{"compound": "Ti4CrAlC2", "space_group": "P-6m2", "system": "(11-20) surface, 7.5 Å film", "method": "DFT (PBEsol)", "surface energy [J/m2]": 2.36}
{"compound": "MgZrZn₂(110) slab", "space_group": "#123", "system": "t_film = 10.9 Å", "method": "r2SCAN+SOC", "surface energy [J/m2]": 1.32}
{"compound": "Ta6W5Al", "space_group": "Immm", "system": "(001) surface, 20.5 Å film", "method": "hybrid DFT (HSE06)", "remark": "doubtful: it includes the strain energy of another functional's geometry", "surface energy [J/m2]": 3.29}
{"compound": "TiTaWAl(110) slab", "space_group": "#99", "system": "t_film = 4.6 Å", "method": "MS-PBEl", "remark": "doubtful: it includes the strain energy of another functional's geometry", "surface energy [J/m2]": 2.35}
{"compound": "U2CrN3", "space_group": "Immm", "system": "(010) surface, 7.4 Å film", "method": "DFT (PBEsol)", "remark": "doubtful", "surface energy [J/m2]": 2.36}
{"compound": "Y₂Rh₂Zn(100) slab", "space_group": "#15", "system": "t_film = 9.5 Å", "method": "DFT (r2SCAN)", "surface energy [J/m2]": 1.40}
{"compound": "La₂Ir₂Pt₂P₃(100) slab", "space_group": "#119", "system": "t_film = 8.2 Å", "method": "hybrid DFT (HSE06)", "remark": "doubtful: it includes the strain energy of another functional's geometry", "surface energy [J/m2]": 1.59}
{"compound": "RhCu₄Al₅(101) slab", "space_group": "#83", "system": "t_film = 10.9 Å", "method": "hybrid DFT (HSE06)", "remark": "doubtful: it includes the strain energy of another functional's geometry", "surface energy [J/m2]": 1.54}
{"compound": "BiNbO4", "space_group": "C2/c", "system": "(010) surface, 11.2 Å film", "method": "MACE-MPA-0 (machine-learned potential)", "surface energy [J/m2]": 0.63}
{"compound": "WCr", "space_group": "Imma", "system": "(001) surface, 4.3 Å film", "method": "DFT-LDA", "remark": "doubtful: it includes the strain energy of another functional's geometry", "surface energy [J/m2]": 3.32}
{"compound": "Sc₂Ir₆B(111) slab", "space_group": "#225", "system": "t_film = 18.4 Å", "method": "PET-OMAD-S (machine-learned potential)", "surface energy [J/m2]": 2.39}
{"compound": "Ti₃Au₅(110) slab", "space_group": "#123", "system": "t_film = 12.0 Å", "method": "GAM", "remark": "doubtful: it includes the strain energy of another functional's geometry", "surface energy [J/m2]": 1.12}
{"compound": "SrPd₄Bi₂(001) slab", "space_group": "#136", "system": "t_film = 10.9 Å", "method": "DFT (PBEsol)", "surface energy [J/m2]": 1.06}
{"compound": "scheelite lanthanum niobate(101) slab", "system": "t_film = 4.9 Å", "method": "PET-MAD-S 1.6+D3(BJ) (machine-learned potential)", "surface energy [J/m2]": 1.09}
{"compound": "Zr₄GaSnC₂(11-20) slab", "space_group": "#187", "system": "t_film = 5.0 Å", "method": "HSE12s", "remark": "doubtful: it includes the strain energy of another functional's geometry", "surface energy [J/m2]": 2.16}
{"compound": "TiV₂Mo(110) slab", "space_group": "#225", "system": "t_film = 8.6 Å", "method": "PET-MAD-S 1.6 (machine-learned potential)", "surface energy [J/m2]": 2.58}
{"compound": "ordered MgZr₀.₅Ti₀.₅(110) slab", "space_group": "#99", "system": "t_film = 6.3 Å", "method": "hybrid DFT (HSE06)", "remark": "doubtful: it includes the strain energy of another functional's geometry", "surface energy [J/m2]": 1.40}
{"compound": "CaPt₂AlSi(100) slab", "space_group": "#129", "system": "t_film = 4.1 Å", "method": "N12", "remark": "doubtful: it includes the strain energy of another functional's geometry", "surface energy [J/m2]": 1.26}
{"compound": "ZrPd₅Ag₂(100) slab", "space_group": "#139", "system": "t_film = 8.1 Å", "method": "EAM (force field)", "surface energy [J/m2]": 1.48}
{"compound": "scheelite-type lutetium orthovanadate(101) slab", "space_group": "#88", "system": "t_film = 13.5 Å", "method": "SevenNet-0 (machine-learned potential)", "surface energy [J/m2]": 0.90}
{"compound": "SrPdTe(110) slab", "space_group": "#109", "system": "t_film = 18.8 Å", "method": "DFT (PBEsol)", "surface energy [J/m2]": 0.59}
{"compound": "GaAlB2P4", "space_group": "Cm", "system": "(010) surface, 7.0 Å film", "method": "optB88-vdW", "remark": "doubtful: it includes the strain energy of another functional's geometry", "surface energy [J/m2]": 1.04}
{"compound": "Pd₅In₂Ge(100) slab", "space_group": "#55", "system": "t_film = 5.6 Å", "method": "hybrid DFT (HSE06)", "remark": "doubtful: it includes the strain energy of another functional's geometry", "surface energy [J/m2]": 1.06}
{"compound": "Na5InS4", "space_group": "P21/m", "system": "(001) surface, 15.6 Å film", "method": "DFT (r2SCAN)", "surface energy [J/m2]": 0.35}